Simulation summary

Task: estimate the r2SCAN result for In2Ga2B4AsP7 in P1 (remark: doubtful: it includes the strain energy of another functional's geometry).
Answer: energy relative to the composition-weighted average of InGaB2As4 and InGaB2P4 in their Cm forms -6.738 meV per atom